[r²SCAN] Sc4Mg5Ag (P4/mmm): stiffness matrix element C11 = 71.1 GPa, stiffness matrix element C12 = 43.9 GPa, stiffness matrix element C13 = 47.8 GPa, stiffness matrix element C33 = 64.1 GPa, stiffness matrix element C44 = 54.1 GPa, stiffness matrix element C66 = 53.1 GPa
[r2SCAN+rVV10] C20H18CdN2O10 (P-1): dE_g/dP = 119 meV/GPa, computed V(dE_g/dV) = -2.02 eV, computed aV (lowest direct gap) = -2.02 eV, bulk modulus B = 17.0 GPa
[r²SCAN] Ca2HfIr4Ge3 (P-4m2): absorption cross section per particle volume (C_abs/V) for a small sphere immersed in water, 400 to 700 nm = 15 μm²/μm³, absorption cross section per particle volume (C_abs/V) for a small sphere immersed in water, 700 to 1350 nm = 5.7 μm²/μm³
[r2SCAN+U+rVV10] MnSO3·3H2O (P2_1/c): d ln μ/d ln V of the magnetic moment μ = 0.01, bulk modulus B = 48.5 GPa
[r²SCAN] NaCe2(PO4)3 (Cc): distance between the nearest phosphorus and oxygen atoms = 1.52 Å, distance between the nearest cerium and oxygen atoms = 2.27 Å, distance between the nearest sodium and oxygen atoms = 2.37 Å
[r²SCAN] MgZr5P6 (C2/m): bulk modulus = 128 GPa
[r²SCAN] K3PuO4(OH)2·2H2O (P2_1/c): shear modulus = 15.1 GPa, E-modulus = 39.5 GPa, Poisson's ratio = 0.31, mass per unit volume = 3.79 g cm⁻³, bulk modulus B = 33.6 GPa, elastic anisotropy (universal index) = 1.0
[r²SCAN] Sc4Ni2CuAg (R-3m): shear modulus = 36.9 GPa, E-modulus = 98.9 GPa, Poisson's ratio = 0.34, mass per unit volume = 5.73 g cm⁻³, bulk modulus B = 104 GPa, elastic anisotropy (universal index) = 0.03
[r2SCAN shifted to the HSE06 gap] Rb6Ge2O7 (P2_1/c): refractive index at 589 nm for light polarized along b = 1.65, refractive index approximately perpendicular to (001) at a wavelength of 589 nm = 1.66, refractive index at 589 nm for light polarized at 7° to a = 1.67
[r²SCAN] Mg5CrS6 (C2/m): mean-field critical temperature = 18 K, Curie–Weiss θ = -14 K, magnon energy bandwidth = 2.6 meV, spin-wave velocity vsw (maximum) = 2.2 km s⁻¹
[r²SCAN] AuGe5Se4 (I4/mmm): N(EF) with SOC = 0.21 per eV per atom
[r²SCAN] SrPd2Sn3 (C2/m): DOS(EF) = 0.33 per eV per atom